First-principles data

r2SCAN meta-GGA run on Cd4SeTe3 in Amm2, #38, gallium-for-cadmium substitution (Ga_{Cd}) (next to 4 Te), 6.25% Ga finished: a = 4.605 Å, unit cell dimension b = 9.099 Å, cell parameter along the c axis = 12.80 Å, average bond length at the dopant site (4 nearest neighbors) = 2.719 Å, volume change per atom = -0.234 %
vdW-DF run on TiMoSe2Te2 in C2/m, #12 finished: density of states within about 0.4 eV of the Fermi energy = 0.691 states/eV per atom
r2SCAN meta-GGA run on ScCoIn5 in P4/mmm, #123 finished: a = 4.482 Å, cell parameter along the c axis = 7.296 Å
DFT-LDA run on Sc2C (discandium carbide) in P-3m1, #164 (remark: doubtful: it includes the strain energy of another functional's geometry) finished: E_f = -0.5 eV atom⁻¹
HSE06 hybrid DFT run on SrCa2Au in P4/mmm, #123 finished: density of states within about 0.4 eV of the Fermi energy = 0.750 states/eV per atom
rev-vdW-DF2 run on GeBiGaTe4 in R3m, #160 finished: density of states within about 0.2 eV of the Fermi energy = 0.298 states/eV per atom
DFT (PBEsol) run on La2Pd4Sb3As in P-4m2, #115, neutral palladium-on-antimony antisite defect (Pd_{Sb}) (5-fold site), 30-atom cell, from the pure elements finished: formation energy E_f = 2.4 eV
mBEEF run on Ba2Ca2SbBiS in I4mm, #107, (100)-oriented surface, 7.8 Å film finished: workfunction = 2.9 eV
PBEsol+DMFT run on MnFe3Si4 in R3, #146 finished: largest local d moment surviving at long times in the paramagnet = 0.526 μ_B, max. d-shell μ_inst = 1.871 μ_B
DFT (PBEsol) run on HfPtAl in P-62c, #190, neutral platinum vacancy (V_{Pt}) (10-fold site), 36-atom cell finished: density of states within about 0.4 eV of the Fermi energy = 0.445 states/eV per atom
r2SCAN meta-GGA run on InGa5N5As in Cm, #8, neutral copper interstitial defect (Cu_{i}), 36-atom cell finished: maximum host-atom displacement = 0.734 Å
rVV10 run on Bi5SbS4Te5 in P3m1 finished: compression modulus = 37 GPa
r2SCAN+D3(BJ) run on Sb2S2Te in R3m, #160, 2D sheet, 1 layer finished: average distance from each atom to its closest neighbor = 2.817 Å, vertical distance between the top and bottom atoms = 6.646 Å, a = 4.013 Å
r2SCAN meta-GGA run on CoNi3Cu2Al6 in Amm2, #38, neutral copper vacancy (V_{Cu}) (14-fold site), 24-atom cell finished: density of states within about 0.4 eV of the Fermi energy = 0.407 states/eV per atom
DFT-LDA run on MgLa2Cu3Zn4 in P-4m2, #115, neutral copper vacancy (V_{Cu}) (5-fold site), 30-atom cell, from the pure elements (remark: doubtful: it includes the strain energy of another functional's geometry) finished: formation energy E_f = 0.8 eV
vdW-DF2 run on In2GaAlTe4 in C2, #5 finished: theoretical direct gap Eg,dir = 0.849 eV
SCAN+rVV10 run on CuInSiO4 in Imma, #74, gallium-for-silicon substitution (Ga_{Si}), 1 in 6 finished: total magnetization of the cell = 1 μ_B, largest atomic spin magnetic moment = 0.320 μ_B
HSE06 hybrid DFT run on Sc2InN3 in I4/mmm, #139 finished: GH = 140.7 GPa, E_VRH = 344.2 GPa, single-crystal elastic constant C11 = 419.9 GPa, single-crystal elastic constant C12 = 75.12 GPa, single-crystal elastic constant C13 = 132.4 GPa, single-crystal elastic constant C33 = 346.2 GPa
r2SCAN meta-GGA run on Ag6Te2Se6BrCl in R3m finished: E_f = -0.2 eV atom⁻¹
DFT (PBEsol) run on Ni6Cu5Al in Immm, Ag substituting for Cu (site 3 of 3), 1 in 15 finished: density of states within about 0.4 eV of the Fermi energy = 1.124 states/eV per atom
HSE06 hybrid DFT run on Sc2PtSn in P2_1/m, #11, (010)-oriented surface, 4.4 Å film finished: ionization potential = 3.9 eV
BEEF-vdW run on Mo3Re2S10 in Cm, #8, 2D sheet, 1 layer finished: ionization potential = 4.8 eV
HSE06 hybrid DFT run on Sr3NBi in Pm-3m, #221, arsenic-for-nitrogen substitution (As_{N}), 1 in 7 (remark: doubtful: it includes the strain energy of another functional's geometry) finished: substitutional energy = -0.1 eV
PBEsol+D3(BJ) run on GaAl2As3 in Cmc2_1, #36, (110)-oriented surface, 12.0 Å film finished: theoretical direct gap Eg,dir = 1.632 eV
DFT (PBEsol) run on Y5Cd in P4/mmm, #123 finished: single-crystal elastic constant C33 = 62.05 GPa, single-crystal elastic constant C44 = 34.12 GPa, Poisson's ratio (Voigt–Reuss–Hill average) = 0.276, polycrystalline longitudinal sound velocity = 3.822 km/s, polycrystalline transverse sound velocity = 2.125 km/s, Debye temperature ΘD from the average sound velocity = 229.2 K
DFT (PBEsol) run on CuV2O6 (copper(II) metavanadate) in P-1, #2, (110)-oriented surface, 6.4 Å film finished: ionization potential = 7.3 eV
DFT-LDA run on Li2ZnSi in P6_3/mmc, #194, (0001)-oriented surface, 16.3 Å film finished: workfunction = 2.1 eV
DFT (PBEsol) run on Zr2Pt3PdSi4 in P-4m2, #115, neutral palladium interstitial (Pd_{i}), 40-atom cell finished: density of states within about 0.4 eV of the Fermi energy = 0.426 states/eV per atom
DD-r2SCANH run on orthorhombic magnesium silicon nitride, gold-for-silicon substitution (Au_{Si}), 12.5% Au (remark: doubtful) finished: theoretical maximum bandgap in the neighbourhood of the Fermi energy = 2.540 eV; vs lab value: undoped MgSiN2 (Pna21): band gap 5.6 eV (X-ray emission and absorption)
DFT (PBEsol) run on Au3In2Bi in Cmcm, (010) surface, 11.5 Å film finished: average distance from each atom to its closest neighbor = 2.789 Å, extent of the slab's atomic coordinates along the surface normal = 9.990 Å, shortest interatomic distance d_min = 2.682 Å
mTASK run on LaCoN3 in P-1, #2, (100)-oriented surface, 16.2 Å film finished: ionization potential = 2.1 eV
DFT (PBEsol) run on Ba3YSb3 in C2/c, #15, calcium-for-barium substitution (Ca_{Ba}) (4-fold site), 1 in 12 finished: substitutional energy = 0.3 eV